| Crystal | Space group | System | Method | Remark | Result |
|---|---|---|---|---|---|
| hafnium tin sulfide Hf₂SnS₆ | - | neutral hafnium-site vacancy (V_{Hf}) in a sheet, supercell size: 36 atoms | HISS | - | conduction band minimum below the vacuum level 5.42 eV |
| vanadium tin selenide VSn₂Se₆ | R3̄, no. 148 | sheet, 1 layer thick | HSE06+D3(BJ) | not the ground state; doubtful: it includes the strain energy of another functional's geometry | heat of formation -0.29 eV/atom |
| barium calcium oxide Ba₃CaO₄ | Pm3̄m, no. 221 | - | DFT-LDA | - | volume 18.7 A^3/atom |
| GeSiC₃ | R3̄m, no. 166 | phosphorus at the silicon position (P_{Si}), 1/8 substitution | DFT (PBEsol) | - | ΔE_sub 1.19 eV |
| TiRu₂Ni₃Al₄ intermetallic | P4mm, no. 99 | (110) surface plane, 4.2 Å thick | HSE06 hybrid DFT | - | E_vac − EF 4.61 eV |
| NiBi2F8 | C2/m | sheet, 1 layer | LDA+U | not the ground state | magnetic moment per atom 0.18 μB per atom |
| lithium gold sulfide LiAuS₂ | C2/m, no. 12 | (100) surface plane, 6.7 Å thick | HSE06 hybrid DFT | - | theoretical band gap Eg 1.85 eV |
| MnPt4Ni5 | P4/m | (110) surface, 8.4 Å film | r2SCAN meta-GGA | - | mean density of states in a window of roughly ±0.2 eV centred on EF 0.831 states/eV per atom |
| BaSrPdAg intermetallic | F4̄3m, no. 216 | (110) surface plane, 13.5 Å thick | DFT-LDA | - | E_vac − EF 2.48 eV |
| Nb₈Ir intermetallic | I4/mmm, no. 139 | - | r2SCAN+SOC | - | volume 17.5 A^3/atom |
| TiCrIr6 | P-6m2 | - | HSEsol | - | mean density of states in a window of roughly ±0.4 eV centred on EF 0.378 states/eV per atom |
| In₃Se₂S | C2/m, no. 12 | neutral sulfur antisite on the selenium site (S_{Se}) (site 2 of 2), supercell size: 36 atoms | r2SCAN+D3(BJ) | - | average outward relaxation of the first-neighbor shell around the defect -0.045 Å; maximum host-atom displacement Δr_max 0.050 Å |
| niobium vanadium boride NbVB | I4/mmm, no. 139 | (001) surface plane, 6.5 Å thick | r2SCAN meta-GGA | - | E_vac − EF 3.51 eV |
| Ti₄TaRu₅ intermetallic | P4/mmm, no. 123 | (101) surface plane, 12.0 Å thick | r2SCAN meta-GGA | - | mean nearest-neighbor separation 2.562 Å; film thickness t from the outermost nuclear positions 11.20 Å; shortest nearest-neighbor distance 2.402 Å |
| Zn3Ga5 | R-3m | Ag substituting for Zn, 1 in 12 | BEEF-vdW | doubtful: it includes the strain energy of another functional's geometry | ΔE_sub -0.09 eV |
| Ru₉Ir₅ intermetallic | P3m1, no. 156 | cobalt at the ruthenium position (Co_{Ru}) (site 4 of 9), 11.1% Co doping | PBEsol+SOC | - | mean density of states in a window of roughly ±0.4 eV centred on EF 0.948 states/eV per atom; maximum spin magnetic moment on a single atom 1.444 Bohr magnetons; largest absolute orbital contribution to an atom's magnetic moment 0.080 Bohr magnetons |
| tantalum iridium silicide TaIrSi | Pnma, no. 62 | aluminum at the silicon position (Al_{Si}), 1/8 substitution | vdW-DF-C09 | doubtful: it includes the strain energy of another functional's geometry | ΔE_sub 0.90 eV |
| FeMn5Pt4 | Amm2 | - | PET-OMat-S (machine-learned potential) | doubtful: it relaxed to a cell whose proportions differ from the given one's by over 8% | volume 13.7 A^3/atom |
| calcium cadmium copper oxide Ca₄CdCu₃O₈ | I4/mmm, no. 139 | - | r2SCAN meta-GGA | - | density 4.975 g/cc; mean nearest-neighbor separation 2.066 Å; cell length a 7.919 Å; c 6.296 Å; mean bond length at the Cu site for 4-fold coordination 1.936 Å; mean bond length at the Cd site for 4-fold coordination 2.112 Å |
| Ti2Pt2S3Se5 | Pm | P substituting for S (site 3 of 3), 1 in 6 | r2SCAN+D3(BJ) | - | cell length a 6.204 Å; lattice parameter b 3.582 Å; c 11.02 Å; mean distance between the dopant and its 3 nearest neighbours 2.363 Å; relative change in mean atomic volume -2.083 % |
| SrMg₅In₆ intermetallic | - | (010) film, ~7 Å thick ({110} of the parent tetragonal lattice), outermost In replaced by Al | HSE06 hybrid DFT | doubtful | mean density of states in a window of roughly ±0.2 eV centred on EF 0.471 states/eV per atom |
| Cr₂Rh₅ intermetallic | - | (001) film, thickness ≈ 10 Å, indexed as {11-23} in the underlying hexagonal cell | rev-vdW-DF2 | - | magnetic moment per atom 0.19 μB per atom |
| Mg3Ga | P-6m2 | (11-20) surface, 4.8 Å film | DFT (PBEsol) | - | γ_surf 0.77 J/m^2 |
| cesium potassium chromium bromide Cs₂KCrBr₆ | Fm3̄m, no. 225 | (110) surface plane, 11.8 Å thick | r2SCAN meta-GGA | - | ionization energy 6.13 eV |